Ga1 In1 O4 Zn1 (space group P2/m), Os replacing Ga, Ga and Zn ordered in rows, charge +2, spin 1/2, about Cs symmetry, nucleus: Ga with 4 O at 1.87 to 1.93 Å, 3.19 Å from the atom with the most spin by DD-PBE0 on HSE06 geometries (remark: the isotropic part lacks core polarization) → ⁶⁹Ga isotropic hyperfine coupling -10.3 MHz, axial hyperfine coupling constant b of ⁶⁹Ga (with A∥ = a + 2b) 0.34 MHz
Si(111) with a single hydrogen atom chemisorbed on each first-layer silicon atom, etch step (*Si)SiHCl2 + HF(g) + H2O(g) → *SiH + H2O(g) + SiHCl2F(g) (HF breaking the last Si-Si back bond, with H2O as the proton's relay), 1.15 nm² surface cell by HSE06-D3(BJ)//r2SCAN+rVV10 (remark: not checked against measurements) → coadsorption energy E_coads of both reactant molecules (negative = bound) -0.76 eV, relative energy of the separated products (separated reactants = 0) -0.75 eV, adsorbed product complex energy with respect to the isolated reactants -1.29 eV, total desorption energy of the two gaseous products 0.53 eV